First-principles data

Calculations on monoclinic Al₃InN₆Sc₂ (space group C2/m, #12) with SCAN (remark: doubtful: it includes the strain energy of another functional's geometry) yield a formation energy from the elements of -1.24 eV atom⁻¹.